CoAlB4 [No. 65], spin polarisation off | r2SCAN meta-GGA | energy of formation: 0.04 eV per atom
AgAuSe2 [No. 12] | r²SCAN+rVV10 | energy of formation: -0.03 eV per atom
Sb4As3Se [No. 6] | r²SCAN+rVV10 | energy of formation: 0.01 eV per atom
Na2CuTiO4 [No. 2] | r²SCAN+U | energy of formation: -2.17 eV per atom
Ni7Pd [No. 123] | r2SCAN meta-GGA | energy of formation: 0.03 eV per atom
tin monophosphide [No. 160] | r2SCAN meta-GGA | energy of formation: 0.03 eV per atom
AgRh2Ir3Sb4Te8 [No. 147] | r²SCAN+rVV10 | energy of formation: -0.37 eV per atom
CaSnTe2 [No. 15] | r²SCAN+rVV10 | energy of formation: -1.07 eV per atom
delafossite silver aluminate [No. 166] | r2SCAN meta-GGA | energy of formation: -2.18 eV per atom
TaSbN2 [R-3m] | r²SCAN+rVV10 | energy of formation: -0.64 eV per atom
Cu3TiTa3O11 [No. 9] | r²SCAN+U | energy of formation: -2.52 eV per atom
zirconium molybdate [No. 12] | r²SCAN+rVV10 | energy of formation: -2.54 eV per atom
TaVTc2 [No. 225] | r2SCAN meta-GGA | energy of formation: -0.47 eV per atom
Cs2NaAs3O9 [No. 14] | r2SCAN meta-GGA | energy of formation: -1.64 eV per atom
RbCu3Se2 [No. 5] | r²SCAN+rVV10 | energy of formation: -0.51 eV per atom
YAsO3 [P21/c] | r2SCAN meta-GGA | energy of formation: -2.66 eV per atom